Computed values

compound, space group, case, functional, cutoff frequency for 50% of the phonon heat transport [1/cm], cutoff frequency for 90% of the phonon heat transport [1/cm]
Y2TeO6, P21/c, at 600 kelvin, r²SCAN, 55, 240